Na₂NpMoO₆ [P2₁/c, no. 14] was studied in r2SCAN, where its mean electron mass equals 1.00 m_e.